First-principles data

Crystal  Space group  System  Functional  Calculated band gap [eV]
Au<sub>2</sub>InO<sub>4</sub>Sb  No. 10  -  r2SCAN-L  1.1
Fe<sub>2</sub>GaMn  No. 71  -  DFT-HSE06  0.0
Ba<sub>2</sub>H<sub>2</sub>S  No. 164  -  DFT-HSE06  3.1
PtSc<sub>3</sub>Si<sub>2</sub>Zn<sub>3</sub>  No. 189  (10-10) surface plane, 16.9 Å slab  DFT-HSE06  0.0
CoMnO<sub>4</sub>  No. 12  freestanding sheet, layer number N = 1  HSE06+D3(BJ)  2.8
Mn<sub>2</sub>Si<sub>2</sub>Y  No. 139  (100) surface plane, 5.8 Å slab  optB86b-vdW  0.0
BiLi<sub>9</sub>Sb<sub>2</sub>  No. 71  -  DFT-PBEsol  0.6
As<sub>2</sub>SSc<sub>3</sub>  No. 12  -  DFT-HSE06  0.0